DFT results

HSE06 (partly with r²SCAN force constants) + T-matrix and Boltzmann transport run on 3C-SiC (space group F-43m), interstitial F, charge -1, no free-carrier scattering, 1e20 defects/cm³, 300 K, relaxation-time approximation (remark: the same calculation in r2SCAN missed its lab check on dopants that give free carriers; the defect's scattering is probably a little low; may not be converged in the phonon mesh) finished: phonon frequency (below which 50% of the heat is carried) = 3.8 THz, phonon mean free path (below which 50% of the heat is carried) = 870 nm